Computed values

(101)-oriented alpha-cristobalite SiO2 with 4.9 Q3 Si-OH surface sites per nm², band of the rock of CH3 bonded to Si (the highest in wavenumber of 3 such; 3 modes per cell) at the reacting site after the step Hf-O-H* + SiMe3(NMe2) → Hf-O-SiMe3* + HNMe2 (earlier: HfCl4 binds at O-H and loses Cl as HCl, then H2O replaces the grafted group's Cl with OH, releasing HCl (three times)), 1.6 nm² per periodic cell by r2SCAN+rVV10 (remark: not checked against measurements; the product may have lower forms) → I_IR per cell (E ⊥ surface) 110 km/mol
β-Si3N4(0001) functionalized with NH2 at 6.0/nm² and NH at 6.0/nm², band of the Si-N stretch of NH2 bonded to Si (mixed with the motion of the slab's own bonds; one mode per cell) at the reacting site before the step N-H* + B2H6 → N-B2H5* + H2, 1.5 nm² per periodic cell by rev-vdW-DF2 (remark: not checked against measurements) → I_IR per cell (E ⊥ surface) 17 km/mol